1. hafnon (HfSiO4), pair made of a silicon-on-hafnium antisite defect and a vacancy on the hafnium sublattice, charge -1, spin 1/2, about C1 symmetry, nucleus: Hf with 8 O at 2.10 to 2.26 Å, 4.55 Å from the atom with the most spin: DD-PBE0 on HSE06 geometries atomic spin population (Voronoi partitioning) -0.001 electrons